Computed values

Task: estimate the rev-vdW-DF2 result for loss of one O atom from adsorbed MoO₂Br₂ to the surface, forming MoOBr₂* and O*, on Si-terminated Mo₅Si₃(110) (remark: it probably has a faster way to split).
Answer: d(Mo–O) at the transition state for the bond being cleaved 2.38 Å, magnitude of the TS imaginary frequency with the slab atoms held fixed 217 cm-1, net QTAIM charge on the adsorbate in the transition state -2.70 e and zero-point energy correction to the forward activation energy -0.03 eV

Q: What does rev-vdW-DF2 give for the reaction MoO2(acac)2* → MoO(acac)2* + O* on Mo(110) precovered with 1.7 acac per nm² (1.75 nm² cell, acac: acetylacetonate) (remark: the saddle has no imaginary mode on a rigid slab; the layer rearranges into a higher form than its reference, and a lower one may exist; the search may have missed a lower arrangement of the layer)?
A: The d(Mo–O) at the transition state for the bond being cleaved is 2.27 Å, the net QTAIM charge on the adsorbate in the transition state is -3.33 e and the zero-point energy correction to the forward activation energy is -0.06 eV.